Simulation summary

formula, functional, remark, result
PrMg2(100)/SrSe(100), r²SCAN+rVV10, -, minimum interfacial distance 2.59 angstrom; interface dipole 0.926 eV
Fm-3m CaF2(110) on P2/c GdTaO4(001), r²SCAN+rVV10 with HSE06 band edges, 4f levels left out, VBO (CaF2 relative to GdTaO4) -2.22 eV; CBO (CaF2 relative to GdTaO4) 1.67 eV